[HSE06 ΔSCF on r2SCAN+rVV10 geometries] am-SiO₂ with a surface concentration of 4.1 Si-CH₃ moieties per nm², C atom (in a molecule with no bond to the surface; bonded to 2 H, C and Si) of intact adsorbed (3-aminopropyl)triethoxysilane, adsorbed at an areal density of 0.69/nm² (remark: its lab check passed, but had no case like this; one small patch, and a learned potential made the glass): C 1s XPS binding energy referred to the vacuum level of the surface before adsorption and calibrated to a single measured peak = 288.86 eV